Computed values

Compound & Symmetry & Theory & Compression modulus [GPa] \\
\hline
NbRhCu2Ni2 & Imm2 & DFT (PBEsol) & 231 \\